Computed values

crystal & system & theory & remark & result \\
\hline
the gas-phase dissociative electron attachment e⁻ + MgBr(NH2) → Mg(NH2)⁻ + Br & - & ωB97M-V//ωB97X-D3(BJ) & not checked against measurements & thermochemical reaction threshold ΔE(0 K) 3.17 eV \\
HfO$_{2}$:La (Pca2₁, 6.25% cation-site substitution, 1.56% of O sites vacant for charge balance) & (111) film at -2% biaxial strain, one quasi-random Hf30La2O63 cell, single domain, axis 1 the long one and 3 along the polarization as counted from fluorite & DFT (PBEsol) & not checked against measurements & e$_{33}$ -1.76 C/m²; e$_{31}$ -1.20 C/m²; e$_{32}$ -1.65 C/m²; e$_{15}$ -0.44 C/m²; e$_{24}$ 0.68 C/m² \\
amorphous indium gallium oxide with an atomic In:Ga ratio of 2:1 & O atom (of a hydroxyl; neighbours Ga at 1.91 Å (which has 5 O), In at 2.32 Å (6 O); H at 0.973 Å; 0.97 Å from the defect) at interstitial H (charge +1; as a hydroxyl; nearest metals Ga at 2.4 Å, In at 2.7 Å, Ga at 2.8 Å, Ga at 3.0 Å and In at 3.2 Å) & LAK on r2SCAN geometries & such values missed their lab check; a learned potential made the glass & ¹⁷O quadrupole coupling constant (C_Q) 7.21 MHz; asymmetry η$_{Q}$ of the quadrupole coupling tensor 0.76 \\
reaction Rh(C2H4)2(Cp)* → Rh(C2H4)(Cp)* + C2H4* on Rh(111) precovered with 10.2 O per nm² & 1.57 nm² cell & harmonic transition-state theory on rev-vdW-DF2 & this method missed its lab check on clean surfaces' barriers; includes a transfer of charge that depends on the cell, and is probably overstated; may be too fast, as any rise to the separated fragments isn't counted & log10 k$_{f}$(200 °C) in s⁻¹ 9.1; log10 k$_{f}$(300 °C) in s⁻¹ 9.9; log10 k$_{f}$(400 °C) in s⁻¹ 10.4 \\